* HfRe2S3Se2Te [Cm]: vdW-DF2 (remark: doubtful: it includes the strain energy of another functional's geometry) energy of mixing from Hf3S3Se2Te and Re3S3Se2Te in the Cm structure -71.65 meV/atom
* Hf2ReS3Se2Te [Cm]: PET-OMAD-S (machine-learned potential) (remark: doubtful: it includes the strain energy of another functional's geometry) energy of mixing from Hf3S3Se2Te and Re3S3Se2Te in the Cm structure -74.41 meV/atom